DFT results

cubic KMnMoF$_{6}$ (F$\bar{4}$3m)
functional: r²SCAN
density: 3.55 g/cm³
cohesive energy: 4.49 eV/atom

tetragonal ThPb (I4$_{1}$/amd)
functional: r²SCAN
net moment: 0.00 μB per atom

cubic Tl$_{2}$AgCrF$_{6}$ (Fm$\bar{3}$m)
functional: GGA-PBE
largest atomic moment: 2.39 μB
magnetisation: 0.00 T
lead of parallel spins over the best other order: 0.0 meV per magnetic atom

trigonal MgBe$_{2}$Sb$_{2}$ (P$\bar{3}$m1)
functional: r²SCAN
density: 4.68 g/cm³
states at Fermi level: 0.044 per eV per atom

tetragonal NaLaFeO$_{4}$ (P4/nmm)
functional: r²SCAN+U+rVV10
density: 5.25 g/cm³
energy above competing phases: 89 meV/atom
states at Fermi level: 0.27 per eV per atom

tetragonal FeCoIr (I4mm)
functional: GGA-PBE
largest atomic moment: 2.48 μB
magnetisation: 0.00 T
size of the spin polarisation at Fermi level: 0.0 %
lead of parallel spins over the best other order: -51 meV per magnetic atom

orthorhombic Cs$_{2}$CuNbSe$_{4}$ (Fddd)
functional: r²SCAN+rVV10
density: 4.65 g/cm³
energy above competing phases: -16 meV/atom
cohesive energy: 4.07 eV/atom

triclinic AgNiF$_{6}$ (P$\bar{1}$)
functional: GGA-PBE
density: 4.38 g/cm³
energy above competing phases: -24 meV/atom
cohesive energy: 3.11 eV/atom
states at Fermi level: 0.40 per eV per atom

cubic PbB$_{6}$ (Pm$\bar{3}$m)
functional: r²SCAN
bulk modulus: 157 GPa

KTi2F7 (Fmmm)
functional: r²SCAN+U
largest atomic moment: 0.75 μB
magnetisation: 0.00 T
lead of parallel spins over the best other order: -8.4 meV per magnetic atom

Fe3Co5 (P-4m2)
functional: r²SCAN+rVV10
energy of formation: -0.09 eV per atom

monoclinic YCu$_{4}$AuS$_{4}$ (C2/c)
functional: GGA-PBE
net moment: 0.00 μB per atom

cubic CsPF$_{6}$ (Fm$\bar{3}$m)
functional: r²SCAN+rVV10
volume: 24.1 Å³ per atom

rhombohedral PbPtF$_{6}$ (R$\bar{3}$)
functional: DD-r²SCANH with spin-orbit coupling
excess of the least direct gap over the band gap by DD-r2SCANH: 0.32 eV

tetragonal Sc$_{4}$Sb$_{2}$O (I4/mmm)
functional: GGA-PBE
volume: 20.2 Å³ per atom

rhombohedral Rb$_{7}$Mn$_{4}$F$_{18}$ (R3m)
functional: r²SCAN+U
net moment: 0.24 μB per atom

monoclinic CsSbP$_{2}$S$_{6}$ (P2$_{1}$)
functional: HSE
calculated least direct gap: 3.12 eV

trigonal Cr$_{2}$S$_{3}$
functional: r²SCAN
calculated band gap: 0.83 eV
experiment: Cr2S3 (phase not stated): band gap 0.9 eV (n-type)

monoclinic K$_{2}$P$_{4}$S$_{11}$ (C2)
functional: HSE
calculated least direct gap: 3.46 eV

orthorhombic Li$_{2}$CrCl$_{4}$ (Cmmm)
functional: GGA-PBE
energy of formation: -1.46 eV per atom

hexagonal Lu$_{3}$H$_{2}$Te$_{3}$F (P$\bar{6}$2m)
functional: r²SCAN+rVV10
energy of formation: -1.72 eV per atom

orthorhombic Na$_{2}$TiWO$_{4}$ (Pmma)
functional: HSE
calculated band gap: 1.88 eV

tetragonal Ta$_{4}$WReB$_{4}$ (P4/m)
functional: GGA-PBE
bulk modulus: 299 GPa

CsAg2TaTe4 (P2)
functional: r²SCAN
shear modulus: 7 GPa
Young's modulus: 18 GPa

rhombohedral HfWC$_{2}$ (R$\bar{3}$m)
functional: GGA-PBE
net moment: 0.00 μB per atom

rhombohedral Na$_{2}$TaNbO$_{6}$ (R3)
functional: HSE
calculated least direct gap: 5.90 eV

KTl5S3 (P31m)
functional: r²SCAN+rVV10
density: 7.05 g/cm³
energy above competing phases: 11 meV/atom
cohesive energy: 3.00 eV/atom

monoclinic La$_{4}$I$_{9}$Br$_{3}$ (Pm)
functional: GGA-PBEsol
density: 5.57 g/cm³

monoclinic Lu$_{2}$TiO$_{5}$ (C2/m)
functional: HSE
calculated least direct gap: 4.57 eV

trigonal CuNi$_{2}$Cl$_{7}$ (P$\bar{3}$)
functional: r²SCAN
density: 3.09 g/cm³
energy above competing phases: 79 meV/atom
cohesive energy: 3.03 eV/atom

orthorhombic perovskite CsEuBr$_{3}$ (Pnma)
functional: r²SCAN
largest atomic moment: 6.90 μB
magnetisation: 0.40 T
lead of parallel spins over the best other order: 0.0 meV per magnetic atom

monoclinic MgCoWCl$_{7}$ (C2/m)
functional: r²SCAN+U+rVV10
volume: 22.6 Å³ per atom